Simulation summary

When interstitial Si near the interface of SiO2 on Si(001) (model 3) (bonded to 4 Si (charge +2) or 4 Si (charge -1), 5.4 Å into Si from interface 1) is calculated with r2SCAN (remark: one site in one model; one charge is only metastable; the defect moves or rebonds away from this site; the same calculation in HSE06 missed its lab check), the Fermi energy relative to the Si VBM at which charge states 0 and -1 are equally stable is 0.95 eV.